Calculated properties

SrAg2SnS4 (I222) was studied in r²SCAN, where its electron effective mass m* equals 0.32 m_0.
TiVRu (P3m1) was studied in r²SCAN, where its electronic DOS at the Fermi energy equals 0.74 per eV per atom.
ZrCrFe (Amm2) was studied in r²SCAN, where its second-order elastic constant C11 equals 199 GPa, its second-order elastic constant C12 equals 56.7 GPa, its second-order elastic constant C13 equals 74.9 GPa, its second-order elastic constant C22 equals 187 GPa, its second-order elastic constant C23 equals 60.4 GPa and its second-order elastic constant C33 equals 163 GPa.
AuRu2O3F6 (Cm) was studied in r2SCAN shifted to the HSE06 gap, where its computed blueshift of the absorption onset from the bandgap equals 0.23 eV, its E_onset (direct absorption, α = 10/μm) equals 2.23 eV, its direct absorption coefficient at 589 nm equals 0.00 per μm and its limiting efficiency of a 0.5-micrometre-thick solar cell based on the direct absorption spectrum equals 17.3 %.
Within r²SCAN, Cr1 Cu3 Pt4 (No. 139) is found to have a DOS(EF) (with SOC) of 0.58 per eV per atom and a binding energy per atom relative to free atoms (SOC included) of 4.71 eV/atom.
Rh1 Ru3 (No. 187) was studied in r²SCAN, where its CIE L* equals 88, its CIE a* equals -1, its b* (CIELAB color) equals -1 and its C* (CIELAB color) equals 2.
Within HSE, Cl4 Ga1 K2 Tl1 (No. 10) is found to have a computed minimum direct band gap of 4.37 eV, a computed SOC-corrected band gap of 4.26 eV and a computed min. direct gap (incl. SOC) of 4.28 eV.
Within r²SCAN, ZrPd8 (I4/mmm) is found to have a ⟨V_Bader⟩(Zr) of 12.0 Å³ and a ⟨V_Bader⟩(Pd) of 15.8 Å³.